## regular-density glassy SiO₂ (structure created by bond switching), one Ar atom, closest guest–host pair Ar···O at 2.58 Å, in one cell's bottleneck, bounded by a ring of 7 Si plus 7 O and centred 2.33 Å from the nearest atom of the glass without the guest
PBE0-D3(BJ) on r²SCAN+rVV10 geometries results
remark: the same calculation in r2SCAN+rVV10 missed its lab check on average over such films; the glass is a bond-switching model
activation energy of permeability (peak of the lowest-barrier path across the glass, gas-phase reference): 0.94 eV
migration energy Em (deepest site to the peak of the lowest-barrier path across the glass): 1.13 eV

## amorphous Si-O-C network in which 9% of the atoms are C and none are H (model stoichiometry Si₄₂C₁₀O₆₄), one NH3 molecule, at one supercell's bottleneck, ringed by 9 Si, 2 C and 7 O atoms and centred 1.57 Å from the nearest atom of the empty host, with a closest H–O contact of 1.70 Å
r²SCAN+rVV10 results
remark: not checked against measurements; the glass is a bond-switching model; for the intact gas, which may also react with the glass
activation energy of permeability (peak of the lowest-barrier path across the glass, gas-phase reference): 1.76 eV
migration energy Em (deepest site to the peak of the lowest-barrier path across the glass): 2.64 eV
ZPE correction to the permeation barrier: 0.20 eV

## porous organosilicate glass (SiCOH) with two methyl groups to three Si (modelled as Si27C18O45H54), one CO molecule, at one cell's bottleneck, centred 3.24 Å from the nearest atom of the undisturbed glass, closest contact C to H 2.95 Å
r²SCAN+rVV10 results
remark: not checked against measurements; the glass is a bond-switching model; what the saddle joins is unconfirmed; a lower path may be missing; the top is approximate, as no saddle converged
activation energy of permeability (peak of the lowest-barrier path across the glass, gas-phase reference): -0.15 eV
migration energy Em (deepest site to the peak of the lowest-barrier path across the glass): 0.08 eV
ZPE correction to the permeation barrier: 0.01 eV